DFT results

| Crystal | Space group | Theory | Remark | net magnetic moment μ [μB/atom] |
|---|---|---|---|---|
| orthorhombic AgMoNaO₄ | Cmcm, No. 63 | r2SCAN | - | 0.00 |
| cubic CoSnTiY | F4̄3m, No. 216 | r2SCAN | - | 0.47 |
| orthorhombic Cl₄MnNa₂ | Pbam, No. 55 | r2SCAN+U+rVV10 | the magnetic order is undecided | 0.00 |
| NiPCl8 | F-43m | r2SCAN+rVV10 | - | 0.00 |